Simulation summary

1. C diffusion along the Σ5 (001) twist grain boundary in bcc Mo: DFT-r2SCAN (remark: this method missed its lab check) segregation energy referenced to the solute's lowest-energy site in bulk Mo (negative values favor segregation) -2.97 eV